ferroelectric orthorhombic HfO₂, Lu substitutional on Hf (Lu_Hf), charge 0, spin 1/2, about C1 symmetry, nucleus: Hf with 7 O at 2.05 to 2.20 Å, 3.17 Å from the atom with the most spin
functional: HSE06
remark: a lower, rearranged state exists; the defect's images may have set the spin's place; the electron may be partly the host's own; the isotropic part lacks core polarization
isotropic ¹⁷⁷Hf hyperfine coupling a: -8.09 MHz
axial ¹⁷⁷Hf hyperfine coupling b (A∥ = a + 2b): -0.26 MHz